Computed values

We ran r²SCAN+D3(BJ) on Nb substituting for Zr (next to 4 S and 2 Se) in ZrSSe [Pm] (1 in 8) (remark: doubtful) and found that its net spin magnetisation per cell is 1 Bohr magnetons and its maximum local spin moment is 0.568 Bohr magnetons.

We ran PET-OMat-S (machine-learned potential) on the (110) face of CoFe [Pm-3m, cubic] (5.9 Å thin film) and found that its surface energy per unit area is 2.3 J m-2.

When Zr4Ir3PtGa2Al2 [Imm2, orthorhombic] is calculated with PET-OMAD-S (machine-learned potential), the highest Γ-point phonon frequency of the simulation cell is 358.2 cm^-1.

We ran CAM-B3LYP on CdHg6SeTe6 [Imm2] and found that its volume is 35 Å3/atom.

When CaMg3Cu3 [P6_3/m, hexagonal] is calculated with SevenNet-0 (machine-learned potential) (remark: without LO-TO splitting), the highest phonon wavenumber at q = 0 (without LO–TO splitting) is 242 cm^-1.

We ran HSE06 hybrid DFT on HgZnCdSSe2 [P1] and found that its average nearest-neighbor distance around Cd (CN = 4) is 2.604 Å.

We ran SCAN+rVV10 on the (110) face of ZrRuRhGa [F-43m, cubic] (6.6 Å thin film) and found that its electronic density of states near the Fermi level (within about 0.2 eV) is 0.648 states/eV per atom.

We ran HSE06 hybrid DFT on magnesium indium selenide (MgIn2Se4) [I-42m, tetragonal] and found that its theoretical maximum bandgap in the neighbourhood of the Fermi energy is 1.993 eV and its theoretical energy of the lowest unoccupied state relative to the highest occupied state is 1.993 eV.

We ran HSE06 hybrid DFT on the (11-20) face of Ca4Ag2InGa [R-3m, rhombohedral] (10.4 Å thin film) and found that its electronic density of states near the Fermi level (within about 0.2 eV) is 0.556 states/eV per atom.

When Nb4B7C [P-6m2, hexagonal] is calculated with PET-OMAD-S (machine-learned potential), the bulk modulus K is 257 GPa.

When a Mo_Nb center (site 2 of 2) in HfNb2V3N6 [P3m1, trigonal] (site fraction 1/8) is calculated with r2SCAN meta-GGA, the unit-cell edge length a is 2.896 Å, the c lattice constant is 16.07 Å, the mean dopant–neighbour distance over the 6 closest atoms is 2.153 Å and the change in average atomic volume is -0.393 %.

When the (110) face of CdSn4Te5 [I4/mmm, tetragonal] (9.4 Å thin film) is calculated with HSE06 hybrid DFT, the theoretical band-gap energy is 0.2 eV.

We ran MS1 on the (100) face of Zn3S2Te [Imm2, orthorhombic] (9.9 Å thin film) and found that its theoretical band-gap energy is 2.5 eV.

When the (110) face of LaY4Au5 [P4/mmm, tetragonal] (5.0 Å thin film) is calculated with r2SCAN meta-GGA, the avg. NN distance r_NN is 2.906 Å, the z_max − z_min of the slab's atomic positions is 2.871 Å and the shortest interatomic distance d_min is 2.868 Å.

When Sc4SbTeSe2 [P2/m, monoclinic] is calculated with HSE06 hybrid DFT, the theoretical band-gap energy is 0.0 eV.

We ran HSE06 hybrid DFT on a H_i^0 center in Pd5CuAl6 [P2/m, monoclinic] (supercell size: 24 atoms, reference: pure elements) (remark: doubtful: it includes the strain energy of another functional's geometry) and found that its formation energy is 1.0 eV.

When the (101) face of Y2SiS [I4_1/amd, tetragonal] (10.1 Å thin film) is calculated with DFT (PBEsol), the surface energy per unit area is 1.4 J m-2.

We ran rVV10 on a V_Al^0 center in ZrAuAl2 [P4/mmm, tetragonal] (supercell size: 32 atoms, reference: pure elements) (remark: doubtful: it includes the strain energy of another functional's geometry) and found that its formation energy is 1.7 eV.

When In5GaP4Sb2 [Pm] is calculated with LAK, the theoretical maximum bandgap in the neighbourhood of the Fermi energy is 0.317 eV and the theoretical energy of the lowest unoccupied state relative to the highest occupied state is 0.317 eV.

When the (001) surface of ScCr2Te4 [C2/m] (18.4 Å film) is calculated with rev-vdW-DF2, the electronic density of states near the Fermi level (within about 0.2 eV) is 0.596 states/eV per atom, the spin polarization near E_F is 48.36 % and the maximum local spin moment is 3.423 Bohr magnetons.

We ran r²SCAN+rVV10 on Ti6RuCu5 [Cmm2] and found that its theoretical band-gap energy is 0.0 eV.

Experimentally, Sb2S3 (Pnma) has a band gap of 1.7 eV (0 K). When stibnite antimony trisulfide [Pnma, orthorhombic] is calculated with M06-2X, the theoretical band-gap energy is 4.0 eV.

When C2N2H5Cl [Cmc21] is calculated with HSE06+D3, the theoretical band-gap energy is 6.6 eV.

We ran r²SCAN+D3(BJ)-ATM+SOC on the (100) face of Sc2ZrAl5 [I4/mmm, tetragonal] (8.2 Å thin film) and found that its vacuum work function is 3.9 eV.